compound; symmetry; case; functional; theoretical lowest direct bandgap [eV]
HfS₆Zr₂; P3̄1m, #162; on the lattice of HfTi2S6; HSE06+D3(BJ); 2.086